DFT results

Crystal	Case	Method	Remark	Result
amorphous Ga-Zn oxide (Ga:Zn = 1:1)	Ga atom (bonded to 4 O at 1.82 to 1.88 Å) (the higher in coupling of 2 such), defect-free, quenched sample 3	r2SCAN with semicore states	such values missed their lab check; a learned potential made the glass	⁷¹Ga quadrupole coupling constant (C_Q) 14.5 MHz
amorphous In-Ga oxide (In:Ga = 1:2)	Ga atom (bonded to 6 O at 1.89 to 2.25 Å), defect-free, quenched sample 3	r2SCAN with semicore states	such values missed their lab check; a learned potential made the glass	⁷¹Ga quadrupole coupling constant (C_Q) 19.0 MHz
amorphous Ga-Zn oxide (Ga:Zn = 1:5)	Ga atom (bonded to 4 O; 3.63 Å from the defect) at an O vacancy (charge +2; the missing O was bonded to 2 Ga and 1 Zn; nearest metals Ga at 2.1 Å, Zn at 2.6 Å, Zn at 3.0 Å, Ga at 3.3 Å and Zn at 3.4 Å)	r2SCAN	such values missed their lab check; a learned potential made the glass	⁷¹Ga quadrupole coupling constant (C_Q) -14.8 MHz; quadrupole asymmetry parameter η 0.75
In-Ga-Zn oxide (amorphous, 1:4:1 metal atomic ratio)	Ga atom (bonded to 4 O; 3.41 Å from the defect) at interstitial H (charge +1; as a hydroxyl; nearest metals Ga at 2.4 Å, Ga at 2.4 Å, Ga at 2.8 Å, Zn at 3.0 Å and Ga at 3.1 Å)	LAK on r2SCAN geometries	such values missed their lab check; a learned potential made the glass	⁷¹Ga quadrupole coupling constant (C_Q) 21.7 MHz
amorphous In-Ga-Zn oxide (In:Ga:Zn = 1:3:2)	Ga atom (bonded to 5 O; 3.28 Å from the defect) at an O vacancy with one H 2.6 Å away (charge -1; as H on metal; the missing O was bonded to 1 Ga and 3 Zn; the metals nearest to the vacant site are Ga at 1.5 Å, Zn at 1.7 Å, Zn at 1.8 Å, Zn at 3.0 Å and Ga at 3.3 Å)	LAK on r2SCAN geometries	such values missed their lab check; a learned potential made the glass; metals trap two of the electrons, and in HSE06 such forms are almost never as stable as charge +1	⁷¹Ga quadrupole coupling constant (C_Q) -10.7 MHz
a-Ga$_2$O$_3$	Ga atom (bonded to 5 O; 3.41 Å from the defect) at interstitial H (charge -1; as a hydroxyl; nearest metals Ga at 2.4 Å, Ga at 2.5 Å, Ga at 2.6 Å, Ga at 2.6 Å and Ga at 2.9 Å)	r2SCAN	such values missed their lab check; a learned potential made the glass; metals trap two of the electrons; includes a lasting rearrangement of the glass; the sign means little, as η is near 1	⁷¹Ga quadrupole coupling constant (C_Q) -15.7 MHz; quadrupole asymmetry parameter η 0.94
amorphous In-Ga oxide (In:Ga = 1:1)	Ga atom (bonded to 4 O; 3.59 Å from the defect) at an O vacancy with one H 2.5 Å away (charge -1; as H on metal; the missing O was bonded to 3 In; the metals nearest to the vacant site are In at 1.6 Å, In at 1.9 Å, In at 2.2 Å, Ga at 3.2 Å and In at 3.5 Å)	HSE06 on r2SCAN geometries	such values missed their lab check; a learned potential made the glass; metals trap two of the electrons, and in HSE06 such forms are almost never as stable as charge +1	⁷¹Ga quadrupole coupling constant (C_Q) -14.8 MHz
amorphous GaZnO_x (Ga/Zn = 2/1)	Ga atom (neighbours O at 1.80, 1.86 and 1.92 Å; H at 1.65 Å; nearest metal Zn at 3.06 Å; 1.65 Å from the defect) at an O vacancy holding one H (charge +1; as H on metal; the missing O was bonded to 2 Ga and 1 Zn; nearest metals Zn at 1.9 Å, Ga at 2.0 Å, Ga at 2.5 Å, Ga at 3.1 Å and Ga at 3.2 Å)	LAK on r2SCAN geometries	such values missed their lab check; a learned potential made the glass	⁷¹Ga quadrupole coupling constant (C_Q) -21.1 MHz; quadrupole asymmetry parameter η 0.89